Relaxed structures from a DFT study of Al on Si's site next to N on O's site in HfSiO4 (I41/amd)

They can include metastable forms, forms that only their symmetry keeps from distorting, and reference structures, such as a clean host or a free molecule. Many lattices were held, and may come from another functional. Learned potentials proposed many of the starting structures, and made any amorphous part.

A supercell with the defect (1 Al, 16 Hf, 1 N, 63 O and 15 Si atoms, charge +3, net moment 1 μB), relaxed in r2SCAN:
96
Lattice="-6.5812 -6.5812 -5.9708 -6.5812 6.5812 5.9708 -6.5812 6.5812 -5.9708" pbc="T T T"
O -13.123 0.393 -10.748
Si -13.142 1.58 -9.64
O -14.362 1.594 -8.587
O -11.93 1.598 -8.582
Hf -9.871 1.664 -8.192
O -9.903 -0.429 -7.845
O -16.53 3.73 -7.843
O -9.923 3.723 -7.751
O -9.599 -2.851 -7.737
O -13.187 3.703 -7.127
Si -16.524 4.955 -6.794
Si -9.864 -1.558 -6.702
Hf -13.147 1.624 -6.697
Si -9.939 4.922 -6.657
O -11.075 1.636 -6.295
O -8.64 1.661 -6.307
O -11.083 -1.678 -5.663
O -8.616 -1.505 -5.67
O -17.713 4.98 -5.686
O -15.3 4.957 -5.747
O -8.664 4.934 -5.633
O -11.117 4.949 -5.517
Hf -13.281 4.931 -5.299
Si -9.86 1.665 -5.225
Hf -6.589 4.929 -5.221
Hf -6.58 -1.761 -5.136
O -6.572 0.395 -4.978
O -13.208 0.44 -4.776
O -6.578 2.844 -4.828
O -13.021 2.905 -4.774
O -13.162 6.979 -4.815
O -6.556 -3.782 -4.73
O -9.89 0.448 -4.158
O -16.416 7.055 -4.176
O -9.866 2.881 -4.14
O -9.871 7.016 -4.145
Hf -16.502 5.026 -3.87
Hf -9.896 -1.626 -3.753
Si -6.599 1.567 -3.81
Si -13.085 1.664 -3.743
Hf -9.713 4.951 -3.716
Si -13.173 8.195 -3.742
O -14.448 4.849 -3.486
O -7.812 -1.677 -3.319
O -5.382 -1.663 -3.307
O -7.734 4.928 -3.321
O -5.335 4.889 -3.301
O -11.968 5.297 -3.058
O -7.797 1.581 -2.716
O -5.396 1.57 -2.701
O -14.365 1.946 -2.691
O -11.953 1.626 -2.599
O -14.348 8.175 -2.612
O -11.956 8.151 -2.638
Hf -9.855 1.659 -2.261
Si -6.603 -1.671 -2.236
Hf -3.398 1.545 -2.244
Al -14.437 3.698 -2.233
Si -6.534 4.915 -2.213
Hf -9.832 8.245 -2.236
N -12.404 5.814 -2.11
O -9.924 -0.409 -1.877
O -9.916 3.76 -1.855
O -3.34 -0.452 -1.792
O -9.785 6.167 -1.818
O -6.601 -0.448 -1.173
O -6.571 3.687 -1.164
O -13.153 10.353 -1.166
O -6.569 6.123 -1.132
O -13.23 3.75 -1.02
Hf -6.589 1.627 -0.767
Hf -13.153 8.382 -0.767
Si -9.877 4.952 -0.738
Hf -13.077 1.611 -0.63
O -2.053 1.608 -0.356
O -8.637 1.685 -0.364
O -4.495 1.662 -0.359
O -11.051 1.689 -0.31
O -11.081 8.221 -0.343
O -8.645 8.298 -0.3
O -8.675 4.905 0.347
O -11.12 4.981 0.315
Si -3.268 1.645 0.73
Si -9.824 1.701 0.743
Hf -6.605 4.913 0.752
Si -9.875 8.256 0.758
O -6.584 2.84 1.177
O -9.845 2.884 1.85
O -3.255 2.867 1.798
O -9.839 7.027 1.844
O -9.939 9.46 1.853
Hf -9.881 4.933 2.254
O -5.393 4.958 2.629
O -7.824 4.945 2.665
Si -6.598 4.988 3.711
O -6.627 6.188 4.797

A supercell with the defect (1 Al, 16 Hf, 1 N, 63 O and 15 Si atoms, charge +3, net moment 1 μB), relaxed in HSE06:
96
Lattice="-6.5812 -6.5812 -5.9708 -6.5812 6.5812 5.9708 -6.5812 6.5812 -5.9708" pbc="T T T"
O -13.124 0.397 -10.748
Si -13.144 1.58 -9.636
O -14.362 1.594 -8.582
O -11.934 1.597 -8.577
Hf -9.871 1.664 -8.19
O -9.892 -0.432 -7.844
O -16.525 3.733 -7.848
O -9.92 3.726 -7.754
O -9.602 -2.851 -7.734
O -13.189 3.707 -7.127
Si -16.524 4.956 -6.798
Si -9.859 -1.559 -6.7
Hf -13.149 1.623 -6.696
Si -9.938 4.921 -6.657
O -11.072 1.638 -6.297
O -8.642 1.666 -6.309
O -11.078 -1.675 -5.661
O -8.617 -1.509 -5.664
O -17.709 4.978 -5.686
O -15.304 4.962 -5.748
O -8.663 4.935 -5.632
O -11.113 4.946 -5.516
Hf -13.288 4.929 -5.309
Si -9.859 1.666 -5.226
Hf -6.585 4.934 -5.221
Hf -6.581 -1.766 -5.13
O -6.573 0.4 -4.98
O -13.204 0.444 -4.779
O -6.579 2.845 -4.828
O -13.03 2.903 -4.783
O -13.167 6.978 -4.812
O -6.556 -3.785 -4.726
O -9.889 0.452 -4.156
O -16.419 7.056 -4.174
O -9.862 2.881 -4.139
O -9.869 7.017 -4.143
Hf -16.499 5.027 -3.873
Hf -9.896 -1.627 -3.755
Si -6.6 1.568 -3.81
Si -13.086 1.668 -3.745
Hf -9.698 4.95 -3.72
Si -13.173 8.195 -3.739
O -14.452 4.834 -3.494
O -7.807 -1.675 -3.322
O -5.384 -1.664 -3.309
O -7.726 4.931 -3.323
O -5.334 4.896 -3.303
O -11.971 5.28 -3.049
O -7.795 1.584 -2.713
O -5.399 1.571 -2.699
O -14.365 1.942 -2.693
O -11.956 1.637 -2.601
O -14.347 8.181 -2.609
O -11.962 8.156 -2.633
Hf -9.855 1.659 -2.264
Si -6.602 -1.668 -2.237
Hf -3.404 1.539 -2.244
Al -14.442 3.691 -2.233
Si -6.529 4.917 -2.213
Hf -9.838 8.245 -2.236
N -12.406 5.784 -2.112
O -9.925 -0.411 -1.882
O -9.905 3.762 -1.859
O -3.339 -0.455 -1.794
O -9.791 6.163 -1.821
O -6.602 -0.449 -1.172
O -6.567 3.691 -1.163
O -13.153 10.363 -1.163
O -6.568 6.121 -1.129
O -13.245 3.741 -1.012
Hf -6.592 1.629 -0.765
Hf -13.154 8.397 -0.765
Si -9.875 4.95 -0.739
Hf -13.078 1.614 -0.626
O -2.058 1.607 -0.358
O -8.642 1.682 -0.365
O -4.495 1.657 -0.36
O -11.052 1.689 -0.313
O -11.081 8.228 -0.343
O -8.651 8.291 -0.303
O -8.675 4.907 0.349
O -11.117 4.971 0.315
Si -3.27 1.644 0.73
Si -9.826 1.699 0.742
Hf -6.604 4.913 0.752
Si -9.878 8.255 0.759
O -6.588 2.835 1.172
O -3.258 2.863 1.8
O -9.847 7.027 1.845
O -9.846 2.88 1.851
O -9.937 9.456 1.855
Hf -9.879 4.93 2.252
O -5.395 4.957 2.626
O -7.82 4.95 2.663
Si -6.596 4.994 3.71
O -6.62 6.19 4.799

A supercell with the defect (1 Al, 16 Hf, 1 N, 63 O and 15 Si atoms, charge +3, net moment 1 μB), relaxed in PBEsol:
96
Lattice="-6.5812 -6.5812 -5.9708 -6.5812 6.5812 5.9708 -6.5812 6.5812 -5.9708" pbc="T T T"
O -13.126 0.392 -10.759
Si -13.144 1.58 -9.641
O -14.366 1.597 -8.578
O -11.93 1.599 -8.574
Hf -9.873 1.666 -8.194
O -9.905 -0.425 -7.855
O -16.53 3.727 -7.852
O -9.926 3.723 -7.761
O -9.608 -2.851 -7.75
O -13.187 3.7 -7.118
Si -16.525 4.954 -6.793
Si -9.867 -1.556 -6.701
Hf -13.149 1.625 -6.697
Si -9.94 4.922 -6.655
O -11.078 1.638 -6.304
O -8.638 1.658 -6.317
O -11.087 -1.68 -5.652
O -8.613 -1.51 -5.665
O -17.714 4.979 -5.675
O -15.298 4.955 -5.736
O -8.662 4.931 -5.625
O -11.121 4.948 -5.505
Hf -13.279 4.932 -5.297
Si -9.859 1.665 -5.225
Hf -6.59 4.927 -5.22
Hf -6.578 -1.758 -5.136
O -6.574 0.392 -4.99
O -13.213 0.436 -4.788
O -6.579 2.844 -4.837
O -13.026 2.906 -4.782
O -13.165 6.978 -4.829
O -6.559 -3.779 -4.741
O -16.414 7.054 -4.166
O -9.888 0.445 -4.15
O -9.869 2.883 -4.129
O -9.872 7.013 -4.136
Hf -16.498 5.024 -3.866
Hf -9.895 -1.627 -3.753
Si -6.599 1.565 -3.812
Si -13.084 1.66 -3.743
Hf -9.719 4.95 -3.712
Si -13.177 8.193 -3.744
O -14.44 4.863 -3.489
O -7.815 -1.678 -3.328
O -5.38 -1.663 -3.314
O -7.738 4.931 -3.33
O -5.335 4.892 -3.312
O -11.966 5.312 -3.059
O -7.798 1.579 -2.705
O -5.393 1.572 -2.692
O -14.365 1.94 -2.677
O -11.951 1.62 -2.59
O -11.957 8.139 -2.63
O -14.354 8.182 -2.606
Hf -9.854 1.659 -2.259
Si -6.604 -1.671 -2.235
Hf -3.395 1.55 -2.244
Al -14.43 3.708 -2.23
Si -6.535 4.918 -2.214
Hf -9.834 8.244 -2.236
N -12.402 5.828 -2.1
O -9.922 -0.407 -1.885
O -9.922 3.758 -1.862
O -3.335 -0.448 -1.8
O -9.781 6.169 -1.825
O -6.602 -0.444 -1.165
O -6.571 3.688 -1.155
O -13.147 10.347 -1.157
O -6.571 6.129 -1.123
O -13.21 3.761 -1.018
Hf -6.588 1.627 -0.769
Hf -13.154 8.373 -0.77
Si -9.878 4.952 -0.736
Hf -13.08 1.614 -0.635
O -2.052 1.617 -0.367
O -8.635 1.688 -0.374
O -4.499 1.662 -0.367
O -11.085 8.218 -0.352
O -11.054 1.69 -0.321
O -8.645 8.298 -0.312
O -11.119 4.983 0.332
O -8.672 4.9 0.358
Si -3.27 1.646 0.73
Si -9.824 1.703 0.742
Hf -6.606 4.913 0.752
Si -9.876 8.255 0.758
O -6.583 2.842 1.166
O -3.26 2.867 1.811
O -9.847 2.887 1.86
O -9.837 7.024 1.852
O -9.934 9.461 1.865
Hf -9.881 4.935 2.256
O -5.388 4.958 2.62
O -7.824 4.944 2.657
Si -6.594 4.986 3.713
O -6.626 6.187 4.811

A supercell with the defect (1 Al, 16 Hf, 1 N, 63 O and 15 Si atoms, charge +3, net moment 1 μB), relaxed in RPBE:
96
Lattice="-6.5812 -6.5812 -5.9708 -6.5812 6.5812 5.9708 -6.5812 6.5812 -5.9708" pbc="T T T"
O -13.125 0.384 -10.75
Si -13.143 1.578 -9.644
O -14.367 1.596 -8.589
O -11.925 1.597 -8.587
Hf -9.871 1.665 -8.194
O -9.915 -0.424 -7.853
O -16.54 3.725 -7.844
O -9.61 -2.857 -7.739
O -9.933 3.719 -7.747
O -13.183 3.695 -7.128
Si -16.527 4.955 -6.793
Si -9.867 -1.555 -6.705
Hf -13.148 1.624 -6.699
Si -9.947 4.922 -6.652
O -11.082 1.632 -6.295
O -8.636 1.653 -6.308
O -11.088 -1.685 -5.663
O -8.601 -1.491 -5.69
O -15.296 4.944 -5.746
O -17.721 4.985 -5.686
O -8.665 4.93 -5.632
O -11.129 4.953 -5.507
Hf -13.282 4.932 -5.295
Si -9.861 1.664 -5.226
Hf -6.596 4.919 -5.222
Hf -6.577 -1.759 -5.145
O -6.572 0.384 -4.986
O -13.222 0.435 -4.778
O -6.577 2.84 -4.832
O -13.009 2.916 -4.761
O -13.157 6.977 -4.823
O -6.561 -3.778 -4.736
O -9.892 0.441 -4.159
O -16.409 7.052 -4.181
O -9.877 2.887 -4.14
O -9.878 7.013 -4.146
Hf -16.503 5.026 -3.867
Hf -9.896 -1.626 -3.754
Si -6.6 1.559 -3.815
Si -13.085 1.66 -3.741
Hf -9.727 4.952 -3.711
Si -13.175 8.193 -3.745
O -14.443 4.882 -3.473
O -7.819 -1.68 -3.323
O -5.378 -1.661 -3.308
O -7.745 4.92 -3.321
O -5.335 4.881 -3.303
O -11.979 5.324 -3.013
O -7.803 1.576 -2.719
O -5.391 1.563 -2.705
O -14.372 1.94 -2.689
O -11.951 1.609 -2.595
O -14.354 8.156 -2.614
O -11.95 8.155 -2.642
Hf -9.855 1.662 -2.26
Si -6.605 -1.673 -2.238
Hf -3.394 1.549 -2.245
Al -14.43 3.709 -2.231
Si -6.538 4.914 -2.215
Hf -9.831 8.247 -2.237
N -12.426 5.85 -2.06
O -9.917 -0.402 -1.874
O -9.938 3.758 -1.854
O -3.341 -0.447 -1.788
O -9.763 6.176 -1.814
O -6.604 -0.444 -1.176
O -6.572 3.681 -1.164
O -13.151 10.335 -1.169
O -6.573 6.129 -1.135
O -13.196 3.758 -1.036
Hf -6.586 1.625 -0.77
Hf -13.152 8.356 -0.773
Si -9.875 4.954 -0.737
Hf -13.078 1.609 -0.636
O -2.047 1.61 -0.359
O -8.631 1.695 -0.367
O -4.501 1.672 -0.358
O -11.055 1.694 -0.311
O -11.084 8.205 -0.343
O -8.638 8.316 -0.3
O -8.667 4.893 0.347
O -11.12 4.996 0.32
Si -3.268 1.648 0.729
Si -9.821 1.706 0.741
Hf -6.605 4.913 0.752
Si -9.873 8.257 0.758
O -6.586 2.847 1.179
O -3.248 2.875 1.797
O -9.822 7.022 1.842
O -9.844 2.891 1.853
O -9.943 9.466 1.855
Hf -9.882 4.937 2.256
O -5.387 4.96 2.63
O -7.83 4.938 2.667
Si -6.598 4.98 3.713
O -6.638 6.185 4.8
